Calculated properties

Task: estimate the PBEsol result for PtCo3Fe2 (space group Cmmm).
Answer: cell length a 4.104 Å, unit-cell parameter b 12.16 Å, c-axis lattice parameter 2.803 Å, mass per unit volume 11.48 g cm⁻³, average nearest-neighbour interatomic distance 2.409 Å and shortest Pt–neighbor distance in the first coordination shell 2.485 Å